melt-quenched amorphous germanium-arsenic-selenium (37 at.% Ge, 20 at.% As and 43 at.% Se) by DFT-r2SCAN (remark: a learned potential made the glass) -> total dielectric constant (electronic + ionic) 15.8
amorphous Hf37La31Al25Si7 oxide by r2SCAN with HSE06's shift (remark: a learned potential made the glass) -> theoretical optical gap E_opt from Tauc extrapolation 5.82 eV, n (λ = 633 nm) 1.931
amorphous Ta82Hf18 oxide by r2SCAN+rVV10 (remark: a learned potential made the glass) -> mass density ρm 7.831 g cm⁻³, Young's modulus of elasticity 101 GPa, mean cation coordination number 5.76, average bond length 1.987 Å, energy of formation ΔEf -3.13 eV atom⁻¹
melt-quenched amorphous tin-germanium-selenium-sulfur (8 at.% Sn, 29 at.% Ge, 42 at.% Se and 21 at.% S) by r2SCAN with HSE06's shift (remark: a learned potential made the glass; this method failed a lab check: Tauc gap, between like materials) -> theoretical optical gap E_opt from Tauc extrapolation 1.67 eV